Computed values

We ran CCSD(T)//ωB97X-D3(BJ) on the gas-phase electron-impact dissociative ionization e + BiI3 → BiI2⁺ + I + 2e (remark: not checked against measurements) and found that its thermodynamic energy threshold E_thr at 0 K is 9.50 eV. We ran ωB97M-V//ωB97X-D3(BJ) on the gas-phase electron-impact dissociative ionization e + SnH3(OH) → SnH2(OH)⁺ + H + 2e (remark: not checked against measurements) and found that its thermodynamic energy threshold E_thr at 0 K is 10.59 eV. When the gas-phase dissociative electron attachment e⁻ + Si(NH2)(OMe)3 → Si(OMe)3 + NH2⁻ is calculated with PBE0-D3(BJ)//ωB97X-D3(BJ) (remark: not checked against measurements), the thermodynamic energy threshold E_thr at 0 K is 4.19 eV. When dissociative electron capture by gaseous MoCl2(CO)2 to form the MoCl2(CO)⁻ anion and neutral CO is calculated with B2GP-PLYP-D3(BJ)//ωB97X-D3(BJ) (remark: not checked against measurements), the thermodynamic energy threshold E_thr at 0 K is -0.51 eV. When the gas-phase dissociative ionization e⁻ + MeN=CH2 → H2CN⁺ (rearranged) + CH3 + 2 e⁻ (parent molecule: N-methylmethanimine) is calculated with CCSD(T)//ωB97X-D3(BJ), the thermodynamic energy threshold E_thr at 0 K is 10.41 eV. We ran B2GP-PLYP-D3(BJ)//ωB97X-D3(BJ) on dissociative electron capture by Co(O2CH) to form Co + O2CH⁻ in the gas phase (remark: not checked against measurements; spin-contaminated; an electronic state is unsure) and found that its thermodynamic energy threshold E_thr at 0 K is -0.09 eV. When dissociative electron capture by gaseous ScI2(OH) to give ScI(OH) + I⁻ is calculated with ωB97M-V//ωB97X-D3(BJ) (remark: not checked against measurements), the thermodynamic energy threshold E_thr at 0 K is 0.69 eV. When the gas-phase dipolar dissociation e⁻ + TaCl5(NH3) → TaCl5⁻ + NH3⁺ + e⁻ is calculated with B2GP-PLYP-D3(BJ)//ωB97X-D3(BJ) (remark: not checked against measurements), the thermodynamic energy threshold E_thr at 0 K is 8.82 eV.